DFT results

compound; symmetry; method; result
orthorhombic yttrium aluminum antimonide Y2AlSb; Amm2; r2SCAN+rVV10; "interband part of Im ε(ω) at a photon energy of 3 eV 14; interband part of Im ε(ω) at a photon energy of 5 eV 9.3"
monoclinic rubidium sodium titanium oxide Rb3NaTiO4; P2_1/c; r2SCAN; formation energy from the elements -2.3 eV per atom
cubic intermetallic TiV4Mo; F-43m; r2SCAN; computed VBM–CBM gap 0.0 eV
Ca2Cu(AsO4)2·2H2O; P21/c; r2SCAN; formation energy from the elements -1.7 eV per atom
monoclinic PtTeICl; P2_1/m; r2SCAN+rVV10; "EFG tensor eigenvalue Vzz for Cl -6.77 ×10²¹ V/m²; (Vxx − Vyy)/Vzz at the Cl site 0.58; absolute value of eQV_zz/h at the chlorine nucleus 13.4 MHz; Cl NQR frequency ν_NQR (highest line) 7.05 MHz"
orthorhombic calcium gallium tin nitride Ca4GaSnN2; Amm2; r2SCAN; formation energy from the elements -0.8 eV per atom
monoclinic molybdenum manganese phosphide MoMn2P12; C2/c; r2SCAN; "absolute value of eQV_zz/h at the manganese nucleus 42.4 MHz; Mn NQR frequency ν_NQR (highest line) 11.5 MHz"
ZrV4Mn5; P4/mmm; r2SCAN + spin-orbit coupling; "MAE per unit volume 0.24 MJ/m³; magnetocrystalline anisotropy (MCA) 0.025 meV per magnetic atom; magnetocrystalline anisotropy field μ₀H_A 2.0 T; magnetic hardness parameter κ 1.79; theoretical maximum energy product 19 kJ/m³; μ₀M_spin 0.31 T"